Simulation summary

When MoAgO3F (space group P21/m) is calculated with DFT (r2SCAN), the strongest infrared line is 539 cm-1, the strongest infrared line's intensity is 2051 km/mol, the total infrared intensity is 5268 km/mol and the highest polar longitudinal frequency is 1012 cm-1.